Calculated properties

Within r²SCAN+rVV10, CuAlIBr3 (space group P1) is found to have a NN Al–Br separation of 2.32 Å, a NN Cu–Br separation of 2.46 Å and a NN Al–I separation of 2.54 Å.

NaLiMgF4 (space group Imma) was studied in r2SCAN, where its NN Mg–F separation equals 1.96 Å, its NN Li–F separation equals 2.04 Å and its NN Na–F separation equals 2.13 Å.

Within r²SCAN+rVV10, Pb3SnI2Br6 (space group C2/m) is found to have a NN Sn–Br separation of 2.98 Å, a NN Pb–Br separation of 3.03 Å and a NN Pb–I separation of 3.18 Å.

Within r2SCAN, Tl2Ba4O6(CO3) (space group Cm) is found to have a NN C–O separation of 1.29 Å, a NN Tl–O separation of 2.08 Å and a NN Ba–O separation of 2.67 Å.

Within r²SCAN+rVV10, PbSn3Cl8 (space group Pm-3m) is found to have a NN Sn–Cl separation of 2.98 Å and a NN Pb–Cl separation of 3.00 Å.

Within r2SCAN, HfPdPtIn (space group F-43m) is found to have a NN Hf–Pd separation of 2.84 Å, a NN Hf–Pt separation of 2.84 Å and a NN Pd–In separation of 2.84 Å.

BaNiN (space group P4/mmm) was studied in r2SCAN, where its NN Ni–N separation equals 1.74 Å and its NN Ba–N separation equals 2.90 Å.

Ti2Mo6Al (space group C2/m) was studied in r2SCAN, where its closest Mo–Mo contact distance equals 2.56 Å, its NN Ti–Mo separation equals 2.69 Å and its NN Mo–Al separation equals 2.74 Å.

Within r2SCAN, LaPtCuSi2 (space group I-4m2) is found to have a NN Cu–Si separation of 2.46 Å, a NN Pt–Si separation of 2.46 Å and a NN La–Si separation of 3.22 Å.

Within r2SCAN, NaUO2(AsO4) (space group P-1) is found to have a NN As–O separation of 1.68 Å, a NN U–O separation of 1.79 Å and a NN Na–O separation of 2.28 Å.

Tl3LaNp2S6 (space group C2/m) was studied in r²SCAN+rVV10, where its NN Np–S separation equals 2.81 Å, its NN La–S separation equals 2.88 Å and its NN Tl–S separation equals 3.20 Å.

PtIn3 (space group Pnma) was studied in r2SCAN, where its NN Pt–In separation equals 2.79 Å.

Within r2SCAN, EuCuOTe (space group P4/nmm) is found to have a NN Eu–O separation of 2.31 Å and a NN Cu–Te separation of 2.62 Å.

Within r²SCAN+U+rVV10, LiCo2Cl6 (space group C2/c) is found to have a NN Co–Cl separation of 2.18 Å and a NN Li–Cl separation of 2.48 Å.

Within r2SCAN, Ca3Er2UN6 (space group C2/m) is found to have a NN U–N separation of 2.21 Å, a NN Er–N separation of 2.39 Å and a NN Ca–N separation of 2.50 Å.

Sc3Mg6Ag (space group P2_1/m) was studied in r2SCAN, where its NN Mg–Ag separation equals 2.85 Å, its closest Mg–Mg contact distance equals 2.97 Å and its NN Sc–Mg separation equals 3.01 Å.